First-principles data

Calculations on atomic N adsorbed on Al/Cu-terminated θ-CuAl2(101) with rev-vdW-DF2 (remark: the surface itself rearranges) yield a shortest bond from adsorbate N to surface Al of 1.90 Å.